Simulation summary

When an iodine-for-tellurium substitution (ITe) (site 2 of 2) in BiTe2Br4 [P-1, #2] (substituted fraction x = 1/8) is calculated with HSEsol, the calculated E_LUMO − E_HOMO is 0.720 eV, the M_tot per cell is 1 μB and the maximum local spin moment is 0.284 μB.
We ran PET-OMat-S (machine-learned potential) on ordered AgInTe1.5Se0.5 [Pc, #7] and found that its ΔHf is -0.3 eV/atom.
When ordered In0.25Ga0.25Al0.5P0.5As0.5 [Cm, #8] is calculated with GGA-PBEsol, the hole effective mass (harmonic mean over directions) is 0.261 m₀ and the maximum phonon frequency at Γ (simulation cell) is 405.3 cm-1.
When the neutral scandium self-interstitial (Sc_i) in ScCr2AlO6 (scandium chromium aluminum oxide) [R3, #146] (40 atoms/cell) is calculated with GGA-PBEsol, the M_tot per cell is 21 μB and the maximum local spin moment is 2.310 μB.
When the Hf-Pt-Ni-In compound HfPtNiIn [F-43m, #216] is calculated with MACE-MPA-0 (machine-learned potential) (remark: without LO-TO splitting), the highest optical phonon frequency at Γ is 150 cm-1.
We ran r2SCAN meta-GGA on a neutral H interstitial in Ti2IrGe2 [P4/mnc] (40-atom cell) and found that its greatest distance moved by any host atom is 0.105 Å.
We ran GGA-PBEsol on TiAl2 [P63/mmc] and found that its DOS within ~0.4 eV of EF is 0.506 states/eV per atom.
We ran GFN1-xTB (tight binding) on a silicon-for-tin substitution (SiSn) in SnGe11 (tin germanide) [R3, #146] (substituted fraction x = 1/4) and found that its DOS within ~0.4 eV of EF is 0.096 states/eV per atom.
When Sb substituting for Te (site 1 of 4) in ZrSeTe [Cm] (1 in 12) is calculated with SG4 (remark: doubtful: it includes the strain energy of another functional's geometry), the substitution energy E_sub is 1.3 eV.
We ran r2SCAN+SOC on the (0 1 0) face of CrAs2 (chromium diarsenide) [Cmc2_1, #36] (thickness t = 5.7 Å) and found that its maximum local spin moment is 3.287 μB and its max. abs. orbital moment on a single atom is 0.010 μB.
We ran r2SCAN meta-GGA on the (1 1 0) face of Ag2O3 (disilver trioxide) [Fdd2, #43] (thickness t = 4.0 Å) and found that its specific surface energy is 1.6 J m-2.
When the (100) surface of V3Co7 [C2/m] (12.4 Å film) is calculated with DFT-LDA (remark: doubtful), the DOS within ~0.2 eV of EF is 0.969 states/eV per atom, the electron spin polarization in an energy window around EF is -17.25 % and the maximum local spin moment is 0.897 μB.
We ran r2SCAN meta-GGA on Mg2V3O8 [C2/m] and found that its magnetization M is 0.1 Bohr magnetons per atom.
We ran DFT-LDA on the Ag-Al compound AgAl3 [P4/nmm, #129] and found that its DOS within ~0.2 eV of EF is 0.358 states/eV per atom.
When the Sr-Mg-Ag-Sn compound SrMgAgSn2 [I-4m2, #119] is calculated with r2SCAN+D3(BJ), the calculated bandgap energy is 0.0 eV.
We ran PET-MAD-S 1.6 (machine-learned potential) on LaY5N6 [C2/m] and found that its volume per atom is 15 A^3/atom.
When the (1 0 0) face of YCo2BGe [I4mm, #107] (thickness t = 3.7 Å) is calculated with vdW-DF3-opt1 (remark: doubtful), the DOS within ~0.2 eV of EF is 0.858 states/eV per atom.
When Sr2HgPd4Sb3 (strontium mercury palladium antimonide) [P-4m2, #115] is calculated with GGA-PBEsol, the calculated bandgap energy is 0.0 eV.
When the Nb-Au compound NbAu2 [P6/mmm, #191] is calculated with optB86b-vdW, the DOS within ~0.4 eV of EF is 0.383 states/eV per atom.
We ran GGA-PBEsol on Sn substituting for W (site 1 of 3) in W2N3 [Cm] (1 in 12) and found that its DOS within ~0.4 eV of EF is 0.209 states/eV per atom.
When the (110) surface of IrIn3 [Pnma] (11.1 Å film) is calculated with GGA-PBEsol, the workfunction is 4.3 eV.
When the (0 1 0) face of CaP4 (calcium phosphide) [P2_1/c, #14] (thickness t = 5.2 Å) is calculated with DFT-LDA (remark: doubtful: it includes the strain energy of another functional's geometry), the specific surface energy is 0.8 J m-2.
We ran SevenNet-l3i5 (machine-learned potential) on ordered Hf3Te0.5S0.5 [I222, #23] and found that its ΔHf is -0.6 eV/atom.
We ran HSE12 on a neutral cobalt monovacancy (VCo) in Sc-Rh-Co-In compound ScRhCoIn [F-43m, #216] (32 atoms/cell) and found that its DOS within ~0.4 eV of EF is 0.225 states/eV per atom.